At the r2SCAN+rVV10 level, BaNiSb3 (Pm-3m, No. 221) shows a calculated band gap E_g of 0.0 eV.
According to HSE06, lithium trifluoroberyllate (R-3, No. 148) has a calculated band gap E_g of 10.1 eV.
At the HSE06 level, La4Bi2O6(SO4)Se2 (Pc) shows a calculated band gap E_g of 1.2 eV.
According to HSE06, IrBr3 (R-3) has a calculated band gap E_g of 2.9 eV.